Simulation summary

With WC, we obtain for Si$_2$GeN$_4$ in P2$_1$/m, no. 11 (+1.2% shear strain between [100] and [010]) a hole effective mass (harmonic mean over directions) of 1.076 m0. Calculations on cubic BaCl$_2$ in Fm$\bar{3}$m, no. 225 (+1.5% uniaxial strain along [001], other dimensions held) with PBE yield a hole effective mass (harmonic mean over directions) of 1.272 m0, an elastic strain energy of 1.010 meV/atom and a σ$_{uniaxial}$ (tensile > 0) of 0.742 GPa. Calculations on PbTi2SnO6 in P4/mmm (at 6 GPa) with TPSS yield a hole effective mass (harmonic mean over directions) of 0.369 m0. With r2SCAN, we obtain for Sn9Si3O16 in C222 (+1.5% biaxial strain in the (001) plane) (remark: doubtful) a hole effective mass (harmonic mean over directions) of 2.049 m0.